Computed values

| Compound | Functional | DD-r²SCANH E_g(min. direct) − E_g(fundamental) [eV] |
|---|---|---|
| monoclinic potassium hexafluoroyttrate | DD-r2SCANH with spin-orbit coupling | 0.10 |